First-principles data

## baddeleyite-type HfO$_{2}$, Ca$_{\mathrm{Hf}}$–S$_{\mathrm{O}}$ pair, defect charge +2, O site with CN = 3, host d(O–Hf) = 2.04–2.14 Å
r2SCAN results
remark: such values missed their lab check
O 1s E$_{B}$(defective) − E$_{B}$(pristine) in the initial-state picture for an atom 4.7 Å from the defect centre: 0.70 eV
O 1s E$_{B}$(defective) − E$_{B}$(pristine) in the initial-state picture for an atom 5.8 Å from the defect centre: 0.85 eV

## HfZrO$_{4}$ (space group Pc, no. 7), Al$_{\mathrm{Hf}}$–La$_{\mathrm{Hf}}$ pair, -2 charge state, polar o-phase, Hf and Zr ordered on alternate (001) planes
r2SCAN results
remark: such values missed their lab check
initial-state chemical shift of the oxygen 1s binding energy, referenced to the perfect lattice, for the atom with the higher value of 2 distinct kinds lying 2.9 Å from the centre of the defect: -0.31 eV
O 1s E$_{B}$(defective) − E$_{B}$(pristine) in the initial-state picture for an atom 3.4 Å from the defect centre: -0.48 eV
oxygen 1s initial-state core-level shift (CLS) in binding energy with respect to the pristine crystal, for the one atom with the lower value among 2 inequivalent types 3.5 Å from the center of the defect: -1.01 eV
initial-state chemical shift of the oxygen 1s binding energy, referenced to the perfect lattice, for the atom with the higher value of 2 distinct kinds lying 3.5 Å from the centre of the defect: -0.26 eV
O 1s E$_{B}$(defective) − E$_{B}$(pristine) in the initial-state picture for an atom 3.8 Å from the defect centre: -0.15 eV
oxygen 1s initial-state core-level shift (CLS) in binding energy with respect to the pristine crystal, for the one atom with the lower value among 2 inequivalent types 4.0 Å from the center of the defect: -0.54 eV